Computed values

compound	symmetry	case	theory	remark	result
Hf3Cr2C2N3	I4mm	-	DFT-r2SCAN	-	total magnetic moment per atom 0.57 Bohr magnetons per atom
VRuCoAl	No. 99	in the VRuCoGa lattice	AM05	-	N(E) within ~0.2 eV of EF 0.884 states/eV per atom; mean Fermi velocity ⟨vF⟩ 1.643 10⁵ m/s; spin polarization near the Fermi level 34.85 %; largest on-site spin moment 0.603 Bohr magnetons
CsLiTeBr4Cl2	No. 5	pressure: 8 GPa	sX-LDA	-	theoretical VBM–CBM gap 2.47 eV
Ga5Al3NSb7	No. 25	-	PET-OMAD-S (machine-learned potential)	-	formation enthalpy -0.06 eV atom⁻¹
WCu5	No. 38	under biaxial strain of -4.5% in the (100) plane	EV93	-	N(E) within ~0.2 eV of EF 0.512 states/eV per atom
Mn5Fe2Pd7	No. 123	-	DFT-PBEsol	not the ground state	density ρ 9.474 g/cc; average distance from each atom to its closest neighbor 2.631 angstrom; lattice parameter a 3.151 angstrom; lattice constant c 19.98 angstrom; average distance from the Pd site to the atoms in its nearest-neighbour shell 2.806 angstrom
La4Al3Cd	No. 12	-	OFR2	-	N(E) within ~0.2 eV of EF 0.614 states/eV per atom
TiAlV2Pd12	No. 139	-	DFT-r2SCAN	-	total magnetic moment per atom 0.16 Bohr magnetons per atom
ordered Mg0.5Zn0.5MoO4	No. 3	+0.75% [010]/[001] shear strain	DFT-PBEsol	-	average electron effective mass 1.41 m₀
CuO	Fm-3m	-	WC	-	theoretical VBM–CBM gap 0.00 eV
AgCu2Sn4	R-3m	-	DFT-PBEsol	-	lowest optical phonon frequency at Γ (imaginary shown as negative) 57.94 cm⁻¹
In4PSb3	I222	-	optB88-vdW	doubtful: it includes the strain energy of another functional's geometry	formation enthalpy 0.08 eV atom⁻¹
LaZnGa	No. 46	-	DFT-PBEsol	-	K0 63 GPa
V2RhS4Se2	No. 156	-	rev-vdW-DF2	-	N(E) within ~0.2 eV of EF 0.632 states/eV per atom; spin polarization near the Fermi level -31.91 %; largest on-site spin moment 0.712 Bohr magnetons
scheelite-type BaMoO4	No. 88	-1.5% [100] uniaxial strain	HSE06+BSE	-	lowest direct exciton binding energy 2.035 eV; lowest optically allowed excitonic transition energy 3.984 eV; BSE refractive index at 589 nm 1.941
C14H12O8S4	No. 2	+3.6% axial strain along [100] at fixed cross-section	rVV10	-	theoretical minimum direct energy gap 0.849 eV
tetragonal copper nitroprusside (FeCuC5N6O)	-	under biaxial strain of +0.8% in the (110) plane	MACE-MPA-0 (machine-learned potential)	-	E(ε) − E(0) 0.435 meV atom⁻¹; mean in-plane normal stress in the tension-positive convention 0.419 GPa
ordered PbS0.25Te0.75	No. 123	+1% [001] uniaxial strain	DFT-PBEsol	-	E(ε) − E(0) 1.204 meV atom⁻¹; σ (uniaxial, tension positive) 1.217 GPa
PtReS4	C2/m	-	r²SCAN+rVV10	-	theoretical VBM–CBM gap 0.00 eV
SrGa4Ge3	No. 123	-	LDA (VWN)	-	N(E) within ~0.2 eV of EF 0.468 states/eV per atom
Ba4Pt2AuZn	No. 187	under biaxial strain of +1.6% in the (11-20) plane	WC	-	N(E) within ~0.2 eV of EF 0.647 states/eV per atom; E(ε) − E(0) 2.283 meV atom⁻¹; mean in-plane normal stress in the tension-positive convention 0.638 GPa
MnTe	P63/mmc	-	HSEsol	not the ground state	total magnetic moment per atom 2.31 Bohr magnetons per atom
NbTiPt2S8	No. 12	-	rVV10	-	theoretical VBM–CBM gap 0.00 eV
GaAlAsBi	Pmn21	-	DFT-HSE06	doubtful: it includes the strain energy of another functional's geometry	formation enthalpy -0.21 eV atom⁻¹